Calculated properties

Crystal; Case; Functional; Remark; Result
polar dissociation of an isolated InH(OH2) molecule to InH⁻ and H2O⁺ by electron impact; -; ωB97M-V//ωB97X-D3(BJ); not checked against measurements; Eth (thermochemical, 0 K) 12.48 eV
V_N near the interface of SiO2 and Si3N4, with SiO2 on top; layer: amorphous Si3N4, distance from interface 2: 0.3 Å, bonded atoms: 3 Si; TASK; "one site in one model; the same calculation in HSE06 missed its lab check"; defect effective U parameter centered on charge state 0 -1.38 eV